DFT results

CrRuAs [Pnma, orthorhombic] by r2SCAN → bulk modulus 159 GPa
P4N4Cl8 [P42/n] by r2SCAN+rVV10 → bulk modulus 12 GPa
Eu5Pt2 [C2/c] by r2SCAN → bulk modulus 36 GPa
Ag₅(AsO₄)Se [P4/nmm, tetragonal] by r2SCAN → bulk modulus 65 GPa
Sc₆Rh₅Au [Cmmm, orthorhombic] by r2SCAN → bulk modulus 143 GPa
Y₃BiSb₂ [Immm, orthorhombic] by r2SCAN+rVV10 → bulk modulus 64 GPa
Y3HfNi8 [R3m] by r2SCAN → bulk modulus 142 GPa
NH₄B₆PO₁₀(OH)₄·H₂O [P-1, triclinic] by r2SCAN+rVV10 → bulk modulus 27 GPa
Hf₂VRh [P4/mmm, tetragonal] by r2SCAN → bulk modulus 143 GPa
ScZnGe [P63/mmc] by r2SCAN → bulk modulus 89 GPa
Ba₄Fe₃Se₁₀ [P2₁/c, monoclinic] by r2SCAN+rVV10 → bulk modulus 41 GPa
SeF [P1] by r2SCAN+rVV10 → bulk modulus 14 GPa
ZrPtCu₄ [F-43m, cubic] by r2SCAN → bulk modulus 184 GPa
Gd₃Si₂S₈Br [C2/c, monoclinic] by r2SCAN → bulk modulus 55 GPa
Nd₃Ru₄Ge₁₃ [Pm-3n, cubic] by r2SCAN → bulk modulus 117 GPa
LaAu₄As [F-43m, cubic] by r2SCAN → bulk modulus 114 GPa